Computed values

Calculations on a neutral Al atom on Si's site in clean Si(001)-(2×1) under −3.0% biaxial strain (surface cell area 2.22 nm²) with rev-vdW-DF2//r2SCAN+rVV10 (remark: r2SCAN+rVV10 missed its lab check; may include the trapping of the dopant's carrier) yield an energy of the atom in the outermost layer relative to the ninth layer of -0.89 eV, a third-layer segregation energy between the dimer rows, referenced to the ninth layer, negative if favourable of -0.35 eV, a segregation energy from layer 9 to layer 4 (between dimer rows), negative if favorable of -0.21 eV and an E<sub>seg</sub>(9→6), negative = favourable of -0.04 eV.